Calculated properties

When N replacing O (N_O) in ordered Hf0.5Zr0.5O2 (Pc, #7) (O site, 2 Hf + 1 Zr neighbours at a mean 2.11 Å, net moment 1 μB at charge +2 and 0 μB at charge +1, metastable form at charge +2) is calculated with DD-r²SCAN (remark: such barriers missed their lab check, and real ones can be far lower), the classical capture barrier from the configuration-coordinate curves (electron capture at charge +2) is 1.92 eV and the Marcus capture barrier (electron capture at charge +2) is 1.49 eV. We ran r2SCAN on an O atom (bonded to 2 In and 2 Ga; 2.68 Å from the defect) at an O vacancy holding two H (charge +2; as one H on metal and a hydroxyl; the missing O was bonded to 2 In and 2 Ga; nearest metals Ga at 1.7 Å, In at 2.3 Å, In at 2.4 Å, Ga at 2.6 Å and In at 3.5 Å) in amorphous 3:2:1 indium-gallium-zinc oxide (remark: not checked against measurements; a learned potential made the glass; without the cell's charged background, about 0.2 eV higher per unit of positive charge; with the core hole its sign may differ) and found that its initial-state O 1s binding-energy shift (relative to its element's mean in the defect-free film) is 0.46 eV and its initial-state O 1s binding-energy shift (relative to the same atom without the defect) is 0.10 eV. We ran transition-state theory with Eckart tunneling on PBE0-D3(BJ)//ωB97X-D3(BJ) on the gas-phase ligand exchange Ru(EtCp)(dmpd) + AlCl3 → Ru(dmpd)Cl + Al(EtCp)Cl2 (dmpd: 2,4-dimethylpentadienyl) (remark: not checked against measurements; in ωB97M-V at 300 °C it's limited by the products' separation, so only an upper bound; a lower saddle may exist; the pair may be trapped as a complex) and found that its log10 of the rate constant in cm³ molecule⁻¹ s⁻¹ (100 °C, high-pressure limit) is -33.7, its log10 of the rate constant in cm³ molecule⁻¹ s⁻¹ (200 °C, high-pressure limit) is -28.2, its log10 of the rate constant in cm³ molecule⁻¹ s⁻¹ (300 °C, high-pressure limit) is -24.7 and its log10 of the rate constant in cm³ molecule⁻¹ s⁻¹ (400 °C, high-pressure limit) is -22.2. We ran transition-state theory on RPBE//r²SCAN+rVV10 on the reaction Te(C2H5)2(g) → TeC2H5* + C2H5* (dissociative adsorption; TeC2H5 goes to the Ga atom and C2H5 to the As atom) at two bonded surface atoms (bare Ga and bare As) on bare GaAs(110) (in-plane supercell area 1.35 nm²) (remark: r2SCAN+rVV10 missed its lab check on barriers) and found that its log10 of the rate constant of crossing the barrier in s⁻¹ (from the adsorbed state, 400 °C) is 1.0, its log10 of the rate constant of crossing the barrier in s⁻¹ (from the adsorbed state, 550 °C) is 3.3 and its log10 of the rate constant of crossing the barrier in s⁻¹ (from the adsorbed state, 700 °C) is 4.9. We ran HSE06 on r²SCAN+rVV10 geometries on γ-InSe (R3m) with Si on 3.12% of the In sites (5.3×10²⁰ cm⁻³) (bulk layered crystal, periodic array of neutral dopants, site beside 3 Se and 1 In (in its layer's upper half, along z), at the undoped r2SCAN+rVV10 lattice, site symmetry 3m, no spin-orbit coupling) (remark: not checked against measurements) and found that its calculated band gap of the undoped host is 1.118 eV. When a surface Ta atom (bonded to 10 Ta, and to O of the adsorbate; 0.1 Å above the adsorbate-free surface's top heavy atom; one of 3 alike) beside reacted N2O (split into N2 (on Ta) and O (on Ta)) on bare Ta(110) (coverage 0.81 per nm²) is calculated with r²SCAN on r²SCAN+rVV10 geometries (remark: other products may be lower), the Bader charge of Ta (ground state) is 0.30 e, the Bader charge of Ta (with the core hole, counting its charge) is -0.38 e and the range of the initial-state Ta 4f7/2 shifts over the like atoms (highest less lowest) is 0.12 eV. When the Cd–Ge complex (Cd_Ga–Ge_Ga) in GaN (charge +1, spin 1/2, about C1 symmetry, nucleus: Ga with 4 N at 1.93 to 1.95 Å, 1.95 Å from the atom with the most spin, the higher in isotropic coupling's size of 2 such) is calculated with HSE06 (remark: the isotropic part lacks core polarization), the principal ⁶⁹Ga hyperfine value (smallest in size) is -84.1 MHz, the principal ⁶⁹Ga hyperfine value (middle in size) is -87.5 MHz and the principal ⁶⁹Ga hyperfine value (largest in size) is -88.4 MHz. When interstitial Al in amorphous As2Se3 (charge state +1, averaged over cells) is calculated with r2SCAN (remark: a learned potential made the glass; the guest binds to a flaw of the glass in some cells), the Bader charge of Al (at the start of migration) is 2.20 e, the net spin moment (at the start of migration) is 0.0 μB, the distance from Al to its nearest atom (at the start of migration) is 2.38 Å and the strain energy of the glass (at the start of migration) is 1.98 eV. When an antiparallel bilayer of H-WTe2 in AbA AcA stacking (stacking order: bottom → top, anions: uppercase) is calculated with r²SCAN+rVV10 (remark: not checked against measurements), the energy relative to AbA BaB stacking is 92.48 meV per unit cell and the interlayer spacing between the facing atomic planes is 4.235 Å. When antipolar orthorhombic (Pbca) Hf0.5Zr0.5O2 with Lu on 6.25% of the cation sites and compensating vacancies on 1.56% of the O sites (clamped to the polar phase's (111) plane at -2% biaxial strain, in its own lowest orientation, one quasi-random Hf15Zr15Lu2O63 cell) is calculated with PBEsol (remark: not checked against measurements), the energy relative to the polar Pca21 film is -12.2 meV per formula unit. We ran RPBE//r²SCAN+rVV10 on HCl-adsorbed hydroxylated hexagonal La2O3(0001) (3.3 HCl nm⁻², rearranged OH termination) (1.20 nm² slab cell) (remark: a rebuilt layer, which a real surface needn't reach) and found that its shift of the vacuum level from the unmodified surface (against the potential deep in the slab) is 1.58 eV. When an O atom (neighbours Ga at 1.86 Å (which has 4 O), Ga at 1.87 Å (3 O), Ga at 1.94 Å (4 O); 3.0 Å from the defect) at an O vacancy with two H 3.0 Å away (charge +1; as H2; the missing O was bonded to 1 Ga and 2 Zn; the metals nearest to the vacant site are Ga at 1.8 Å, Zn at 2.6 Å, Zn at 2.8 Å, In at 3.1 Å and Ga at 3.7 Å) in InGaZnO4 (amorphous, low density, 4.75 g/cm³) is calculated with r2SCAN (remark: a learned potential made the glass; the structure isn't a minimum in HSE06; this form is never the stable one in HSE06), the net s spin on the atom (in its PAW sphere) is 0.005 electrons and the net p spin on the atom (in its PAW sphere) is 0.054 electrons. We ran rev-vdW-DF2 on an ordered monolayer of the phosphonic acid C6H2F5O3P (R-PO(OH)2 → RPO3H* + ½ H2, R = pentafluorophenyl) on bare Mo(110) (3.58 molecules per nm², 2 per cell) (remark: this kind of calculation missed its lab check; such changes were mostly too negative) and found that its change in work function on coating is -0.80 eV. We ran r2SCAN on Mg on Hf's site next to interstitial H in monoclinic HfO2 (P21/c) (net spin 1 μB at charge 0 and 0 μB at charge -1) (remark: one charge is never the lowest (negative U); such energies were too low in their lab check) and found that its vertical emission energy if radiative (electron capture at charge 0) is 3.24 eV. We ran rev-vdW-DF2 on SiH2Cl2* scission to SiHCl2* + H* on Si-terminated IrSi (011) (axis convention b < a < c) precovered by 5.1 F nm⁻² (slab cell with a surface area of 1.57 nm²) (remark: this method missed its lab check on clean surfaces' barriers) and found that its reverse activation barrier from the separately adsorbed products is 1.45 eV. When the reaction MoCl4(g) + 8 SiH2I2(g) → MoSi2(s) + 4 SiI4(g) + 2 SiCl2(g) + 8 H2(g) is calculated with CCSD(T) with measured sublimation enthalpies and rev-vdW-DF2's formation energy of the solid, the reaction enthalpy at 298 K is -2.55 eV. We ran binary-encounter-Bethe (BEB) theory on G0W0 levels//ωB97X-D3(BJ) on gaseous GeCl3(OPh) (name: trichloro(phenoxy)germane) (remark: not checked against measurements) and found that its total electron-impact ionization cross section at 70 eV is 27.7 Å², its total electron-impact ionization cross section at 100 eV is 26.8 Å², its total electron-impact ionization cross section at 200 eV is 21.1 Å², its total electron-impact ionization cross section at 500 eV is 12.3 Å² and its total electron-impact ionization cross section at 1000 eV is 7.40 Å². When a Ga atom (bonded to 5 O; 3.77 Å from the defect) at an O vacancy (charge 0; the missing O was bonded to 1 In and 2 Ga; nearest metals Ga at 1.5 Å, In at 1.8 Å, Ga at 2.3 Å, Ga at 3.2 Å and Ga at 3.4 Å) in amorphous In-Ga oxide (In:Ga = 1:5) is calculated with HSE06 on r²SCAN geometries (remark: such values missed their lab check; a learned potential made the glass), the quadrupole coupling C_Q of ⁷¹Ga is 16.9 MHz. When the elementary step SiHCl3* → SiHCl2* + Cl* on the Co/Si-terminated CoSi(100) surface precovered by 3.2 Me-amd nm⁻² (1.56 nm² cell, Me-amd: N,N'-dimethylacetamidinate) is calculated with r²SCAN+rVV10//rev-vdW-DF2 (remark: the same calculation in rev-vdW-DF2 missed its lab check on clean surfaces' barriers; the layer has a lower arrangement that the search missed; the barrier may be too low, as DFT didn't follow the whole path; the slab's lower magnetic state isn't used), the activation barrier from the adsorbed reactant is 0.74 eV and the energy of the transition state relative to the gas-phase reactant is 0.14 eV. When Mg substituting for Ru at the Σ3 (111)[1-10] symmetric tilt grain boundary in RuAl with the CsCl structure (lowest-energy site, one solute atom per 0.62 nm²) is calculated with r2SCAN, the shortest Mg-Al distance from the solute is 2.69 Å, the shortest Mg-Ru distance from the solute is 2.84 Å, the Bader charge of the Mg solute is 1.58 e and the Voronoi volume of the Mg solute is 14.6 Å³. When the Zn–H complex (Zn_Al–H_i) in alpha-Al2O3 (charge +1, spin 1/2, about C1 symmetry, nucleus: H with 1 O at 0.99 Å, part of the defect, 2.52 Å from the atom with the most spin) is calculated with DD-PBE0 on HSE06 geometries, the isotropic ¹H hyperfine coupling a is 0.45 MHz, the axial ¹H hyperfine coupling b (A∥ = a + 2b) is 3.54 MHz and the net spin on the atom (in its Voronoi cell) is -0.001 electrons. When a rearranged form of bare monoclinic ZrO2(001), after adsorbing 5.6 HBr per nm² (1.07 nm² cell) is calculated with r²SCAN+rVV10 (remark: a rebuilt layer, which a real surface needn't reach), the number of broken back bonds in the cell is 2. We ran LC-ωPBE-D3(BJ)/SMD//B3LYP-D4 on In–As bond oxidation in In(OH)2(H2O)-AsH2 (InAs cluster model) by aqueous H2O2 (1 further explicit water, etchant at 1 mol/L, a second alternative to the lowest path found, multistep oxidation) (remark: this method missed its lab check; the metal has fewer neighbors than in many solids, so may react far more easily than its film; the metal may hold too few waters; ωB97M-V's barriers on metals are below measured ones) and found that its Gibbs energy barrier at 25 °C (largest rise from the reactants or any minimum reached first) is 159.2 kJ/mol. When a Zn atom (bonded to 4 O and 1 H; to 4 O without the defect; 2.24 Å from the defect) at interstitial H (charge -1; as H on metal; nearest metals Zn at 1.7 Å, Ga at 1.8 Å, Zn at 2.2 Å, Zn at 3.0 Å and Zn at 3.1 Å) in a-Ga-Zn-O (cation ratio Ga:Zn = 1:5) is calculated with r2SCAN (remark: not checked against measurements; a learned potential made the glass; usually not the lowest form at this charge; without the cell's charged background, about 0.2 eV higher per unit of positive charge; with the core hole its sign may differ), the initial-state Zn 1s binding-energy shift (relative to its element's mean in the defect-free film) is -0.11 eV and the initial-state Zn 1s binding-energy shift (relative to the same atom without the defect) is 0.06 eV. When adsorbed SiCl4 on Ni(111) is calculated with optB88-vdW//rev-vdW-DF2 (remark: the same calculation in rev-vdW-DF2 missed its lab check on binding energies), the harmonic free energy of adsorption at 10 Pa (200 °C) is 0.60 eV, the harmonic free energy of adsorption at 10 Pa (300 °C) is 0.83 eV and the harmonic free energy of adsorption at 10 Pa (400 °C) is 1.05 eV. When the etch step (*O)2SiF2 + ClF3(g) → (*O)SiF3 + *OClF2 (ClF3 breaking the Si-O back bond; once the site has reacted with 1 HF) on amorphous SiO2 with an areal fluorine density of 4.1 atoms/nm² (Si center, neighbors before reaction F (1.56 Å), F (1.57 Å), O (1.60 Å) and O (1.60 Å), scission of the 1.60 Å bond, 1.45 nm² cell) is calculated with transition-state theory on RPBE//r²SCAN+rVV10 (remark: r2SCAN+rVV10 missed its lab check on barriers; a lower path may exist; one patch of a glass that a learned potential made; one site of one small amorphous model; the surface is metastable, as it has a lower form), the log10 of the rate of crossing the barrier in s⁻¹ (from the gas at 1 Torr, per free site, 25 °C) is -21.0, the log10 of the rate of crossing the barrier in s⁻¹ (from the gas at 1 Torr, per free site, 250 °C) is -11.9 and the log10 of the rate of crossing the barrier in s⁻¹ (from the gas at 1 Torr, per free site, 600 °C) is -6.8. We ran r²SCAN+rVV10 on the reaction In-O + H2 → In-H + H-O of one molecule with one In-O bond in glassy In2O3 (at one 2.11 Å bond picked as typical, with the attacked In bonded to 5 O, and the leaving O to 4 In at angles of 99°, 117° and 126° to the bond, with the molecule beside it, before it reacts) (remark: a learned potential made the glass; other bonds change too) and found that its Bader charge of the attacked In is 1.90 e, its Bader charge of the leaving O is -1.27 e, its Bader charge of the molecule's attacking H is 0.08 e and its Bader charge of the transferred H is -0.09 e. When silicon dangling bond with two Si neighbors and one O neighbor, near the interface of an Al2O3/SiO2 bilayer on Si(001) (0.5 Å into the Si from interface 1, the upper (001) face of Si against SiO2, total charge 0, reaction: Si• + H2 → Si-H + H) is calculated with r²SCAN + transition-state theory with a kT/h prefactor (remark: one path at one site in one model; the released atom ends up bonded, not free; the same calculation in HSE06 missed its lab check), the log10 of the zero-point-corrected forward rate per second (at 125 °C) is 4.3, the log10 of the zero-point-corrected forward rate per second (at 400 °C) is 8.1, the log10 of the zero-point-corrected reverse rate per second (at 125 °C) is 5.1 and the log10 of the zero-point-corrected reverse rate per second (at 400 °C) is 8.5. When H2O2/HCl oxidation of the Si-Si bond in SiH(OSiH3)2-SiH3, a cluster model of the native oxide on silicon, in water (1 mol dm⁻³ preassociated etchant, 3 further water molecules treated explicitly, oxidation in one elementary step) is calculated with LC-ωPBE-D3(BJ)/SMD//B3LYP-D4 (remark: this method missed its lab check; the change with temperature is unreliable), the log10 of the Eyring rate per bond in s⁻¹ (80 °C, 1 mol/L of preassociated etchant) is -8.2. When an O atom (bonded to 1 In and 2 Ga; 3.95 Å from the defect) at an O vacancy holding two H (charge +2; as one H on metal and a hydroxyl; the missing O was bonded to 1 In and 2 Ga; nearest metals Ga at 1.9 Å, Ga at 2.2 Å, In at 2.8 Å, In at 3.4 Å and In at 3.5 Å) in amorphous 3:1:1 indium-gallium-zinc oxide is calculated with r2SCAN (remark: not checked against measurements; a learned potential made the glass; without the cell's charged background, about 0.2 eV higher per unit of positive charge; with the core hole its sign may differ), the initial-state O 1s binding-energy shift (relative to its element's mean in the defect-free film) is -0.38 eV and the initial-state O 1s binding-energy shift (relative to the same atom without the defect) is 0.17 eV. We ran a mean-field microkinetic model on optB88-vdW//rev-vdW-DF2 (worse than guessing on published processes) on thermal Ir ALD on Ir(211) with (EtCp)Ir(CHD) as the precursor and O3 as the co-reactant (doses: 10 Pa for 2 s then 100 Pa for 10 s, with 5 s purges, chd: 1,3-cyclohexadiene) (remark: this model missed its lab check; every site acts as a step edge in the model; the precursor already loosens a ligand as it lands; the model has no sink for the precursor's carbon, so any that stays limits growth; crowding rests on a rough rule; saturation is unsure, as dense layers rebuild the surface; etching; that may be false, as this functional puts deposition too far uphill; not yet steady; the outcome rests on a by-product's vapour pressure, which is very unsure; etching may be this functional's error) and found that its net Ir growth per cycle (400 °C) is -1.3 atoms/nm². We ran ωB97M-V without VV10//ωB97X-D3(BJ) on gaseous ScCl3(PMe3) (name: trichloro(trimethylphosphine)scandium) (remark: not checked against measurements) and found that its mean static electronic polarizability is 20.6 Å³.